Simulation summary

crystal; space group; system; method; remark; result
ordered Zr0.5Ti0.5Si2; Amm2; (010) surface, thickness t = 7.1 Å; DFT (LDA); -; specific surface energy 2.23 J/m²
Cs2GeCl6; Fm-3m; -; hybrid DFT (HSE06); -; computed min. direct gap 3.517 eV
ordered Hf0.5Zr0.5S1.5Te0.5; P3m1; arsenic incorporated on the sulfur sublattice (site 3 of 3), dopant: As, 16.7%; PBE+D3(BJ); -; "a-axis lattice constant 3.642 angstrom; c-axis lattice parameter 11.94 angstrom; ⟨dNN⟩ (dopant site, 3-fold coordination) 2.746 angstrom; atomic volume change ΔΩ/Ω0 -1.891 %"
AuSbTe2; R3m; -; RPBE; -; "DOS within ~0.2 eV of EF 0.602 states/eV per atom; avg. Fermi velocity vF 7.889 10⁵ m/s"
ordered SnS0.5Se1.5; P2/m; -; DFT (LDA); -; "computed largest gap near EF 0.524 eV; computed electronic gap between occupied and empty levels 0.524 eV"
Ge2SbAlTe5; P3m1; neutral Te-on-Al antisite, 36-atom cell; vdW-DF-cx; -; computed electronic gap between occupied and empty levels 0.000 eV
alpha-V2O5; Pmmn; (010) surface, 5.8 Å film; PET-MAD-S 1.6 (machine-learned potential); -; specific surface energy 0.73 J/m²
AlNbAs2Br2; Pm; -; PET-MAD-S 1.6+D3(BJ) (machine-learned potential); without LO-TO splitting; top zone-centre optical mode 320 cm^-1
Sr2ZrTiO6; P4mm; -; MACE-MPA-0 (machine-learned potential); -; V/N 13.8 A^3/atom
Zr3Ta3Al2C4; P-3m1; neutral Zr vacancy (6-fold site), 36-atom cell; DFT (r2SCAN); -; DOS within ~0.4 eV of EF 0.319 states/eV per atom
c-BN; -; (110) surface, thickness t = 12.8 Å; HSE06@PBE; -; ionization energy 7.60 eV
Ge2Si5C; I-4; Mg substituting for Si (next to 4 Si), 1 in 20; DFT (r2SCAN); -; "a-axis lattice constant 5.210 angstrom; c-axis lattice parameter 10.57 angstrom; ⟨dNN⟩ (dopant site, 4-fold coordination) 2.520 angstrom; atomic volume change ΔΩ/Ω0 1.797 %"
orthorhombic BaH2; -; (001) surface, thickness t = 7.8 Å; DFT (PBEsol); -; ionization energy 3.68 eV
Fe2CoPt3Ni2; R3m; -; revPBE; -; "DOS within ~0.4 eV of EF 1.055 states/eV per atom; near-EF spin polarization -56.42 %; largest atomic spin magnetic moment 2.933 μ_B"
Ba2HgBi2; Ibam; -; PBE+D3; -; V/N 40.8 A^3/atom
6H-CdI2; P-3m1; sheet, 1 layer; PET-OMat-S+D3(BJ) (machine-learned potential); -; cleaving energy 0.21 J/m²